Crystal  Symmetry  System  experiment  Method  Remark  Result
Ba2ScTaO6  P4/mmm  -  -  MACE-MPA-0 (machine-learned potential)  -  elastic constant C44 87.30 GPa
HfNbC2  P4/mmm  -  -  GGA-PBE  -  energy of formation -0.8 eV/atom
BaPbTi2O6  Pmm2  -  -  MACE-MPA-0 (machine-learned potential)  doubtful: it relaxed to a cell whose proportions differ from the given one's by over 8%  volume 14 Å³/atom
BaCaF2Br2  R3m  -  -  LAK  -  hole mass (harmonic mean over directions) 1.868 m_e
willemite-II silicon nitride  I-43d  -  Si3N4 (amorphous): band gap = 5.0 eV (stoichiometric)  r²SCAN  -  calculated band gap 4.7 eV
CsK2  P63/mmc  -3% biaxial strain in the (0001) plane, other dimensions held  -  LDA  -  mean distance to the nearest neighbour 4.350 Å; shortest distance from Cs to its first shell of neighbours 4.826 Å; longest distance from Cs to its first shell of neighbours 5.340 Å
MgZn5S6  Pmm2  -  -  PBE+D2  -  calculated band gap 2.3 eV
AlCoPtNi  Pmmm  +2% uniaxial strain along [001], other dimensions held  -  GGA-PBEsol  -  mean distance to the nearest neighbour 2.575 Å; shortest distance from Al to its first shell of neighbours 2.575 Å; longest distance from Al to its first shell of neighbours 2.631 Å